DFT results

cubic VMn (Pm-3m) by r²SCAN => abs. cross section per particle volume (small sphere in water, 400–700 nm) 9.5 μm²/μm³, abs. cross section per particle volume (small sphere in water, 700–1350 nm) 5.7 μm²/μm³
orthorhombic SrCaPd2Zn (Imm2) by r²SCAN => abs. cross section per particle volume (small sphere in water, 400–700 nm) 30 μm²/μm³, abs. cross section per particle volume (small sphere in water, 700–1350 nm) 7.6 μm²/μm³
La2CuGa10 (I4/mmm) by r²SCAN => abs. cross section per particle volume (small sphere in water, 400–700 nm) 10 μm²/μm³, abs. cross section per particle volume (small sphere in water, 700–1350 nm) 3.5 μm²/μm³
tetragonal TiCuAg (P4/nmm) by r²SCAN => abs. cross section per particle volume (small sphere in water, 400–700 nm) 17 μm²/μm³, abs. cross section per particle volume (small sphere in water, 700–1350 nm) 3.8 μm²/μm³
La3Ru8P8 (P4/mmm) by r²SCAN => abs. cross section per particle volume (small sphere in water, 400–700 nm) 17 μm²/μm³, abs. cross section per particle volume (small sphere in water, 700–1350 nm) 6.8 μm²/μm³
monoclinic CaCoP (C2/m) by r²SCAN => abs. cross section per particle volume (small sphere in water, 400–700 nm) 22 μm²/μm³, abs. cross section per particle volume (small sphere in water, 700–1350 nm) 5.5 μm²/μm³
RuSn (Pm-3m) by r²SCAN => abs. cross section per particle volume (small sphere in water, 400–700 nm) 14 μm²/μm³, abs. cross section per particle volume (small sphere in water, 700–1350 nm) 6.4 μm²/μm³
trigonal BaMgZn2Ge2 (P-3m1) by r²SCAN => abs. cross section per particle volume (small sphere in water, 400–700 nm) 9.0 μm²/μm³, abs. cross section per particle volume (small sphere in water, 700–1350 nm) 3.9 μm²/μm³
Sr2Pd3Ag (P63/mmc) by r²SCAN => abs. cross section per particle volume (small sphere in water, 400–700 nm) 20 μm²/μm³, abs. cross section per particle volume (small sphere in water, 700–1350 nm) 6.2 μm²/μm³
orthorhombic Cu2AuZn3 (Cmmm) by r²SCAN => abs. cross section per particle volume (small sphere in water, 400–700 nm) 21 μm²/μm³, abs. cross section per particle volume (small sphere in water, 700–1350 nm) 1.3 μm²/μm³
hexagonal Sc3RhPdGa3Ge (P-6) by r²SCAN => abs. cross section per particle volume (small sphere in water, 400–700 nm) 13 μm²/μm³, abs. cross section per particle volume (small sphere in water, 700–1350 nm) 4.6 μm²/μm³
Sc5Ni2 (C2/c) by r²SCAN => abs. cross section per particle volume (small sphere in water, 400–700 nm) 17 μm²/μm³, abs. cross section per particle volume (small sphere in water, 700–1350 nm) 5.4 μm²/μm³
monoclinic Ti2Ni2Cu3 (C2/m) by r²SCAN => abs. cross section per particle volume (small sphere in water, 400–700 nm) 8.7 μm²/μm³, abs. cross section per particle volume (small sphere in water, 700–1350 nm) 4.4 μm²/μm³
orthorhombic La2PdPt (Amm2) by r²SCAN => abs. cross section per particle volume (small sphere in water, 400–700 nm) 17 μm²/μm³, abs. cross section per particle volume (small sphere in water, 700–1350 nm) 8.6 μm²/μm³
SrCaAu3 (Cmcm) by r²SCAN => abs. cross section per particle volume (small sphere in water, 400–700 nm) 27 μm²/μm³, abs. cross section per particle volume (small sphere in water, 700–1350 nm) 11 μm²/μm³
tetragonal Ca2Cu3ZnGa4 (P-4m2) by r²SCAN => abs. cross section per particle volume (small sphere in water, 400–700 nm) 28 μm²/μm³, abs. cross section per particle volume (small sphere in water, 700–1350 nm) 4.1 μm²/μm³
tetragonal Ti8Bi (I4/mmm) by r²SCAN => abs. cross section per particle volume (small sphere in water, 400–700 nm) 13 μm²/μm³, abs. cross section per particle volume (small sphere in water, 700–1350 nm) 4.2 μm²/μm³
cubic PrB6 (Pm-3m) by r²SCAN => abs. cross section per particle volume (small sphere in water, 400–700 nm) 14 μm²/μm³, abs. cross section per particle volume (small sphere in water, 700–1350 nm) 24 μm²/μm³
tetragonal LaPd2BiAs (P4/nmm) by r²SCAN => abs. cross section per particle volume (small sphere in water, 400–700 nm) 18 μm²/μm³, abs. cross section per particle volume (small sphere in water, 700–1350 nm) 7.7 μm²/μm³
orthorhombic PdRhTe (Pnma) by r²SCAN => abs. cross section per particle volume (small sphere in water, 400–700 nm) 19 μm²/μm³, abs. cross section per particle volume (small sphere in water, 700–1350 nm) 5.6 μm²/μm³
hexagonal Mg4Al3 (P6/mmm) by r²SCAN => abs. cross section per particle volume (small sphere in water, 400–700 nm) 6.0 μm²/μm³, abs. cross section per particle volume (small sphere in water, 700–1350 nm) 1.2 μm²/μm³
tetragonal Sc5Ag4Ga (P4/mmm) by r²SCAN => abs. cross section per particle volume (small sphere in water, 400–700 nm) 24 μm²/μm³, abs. cross section per particle volume (small sphere in water, 700–1350 nm) 8.8 μm²/μm³
Ba2MgAu4Al3 (P-4m2) by r²SCAN => abs. cross section per particle volume (small sphere in water, 400–700 nm) 26 μm²/μm³, abs. cross section per particle volume (small sphere in water, 700–1350 nm) 4.7 μm²/μm³
tetragonal MgGa6Al (P4/mmm) by r²SCAN => abs. cross section per particle volume (small sphere in water, 400–700 nm) 6.5 μm²/μm³, abs. cross section per particle volume (small sphere in water, 700–1350 nm) 3.0 μm²/μm³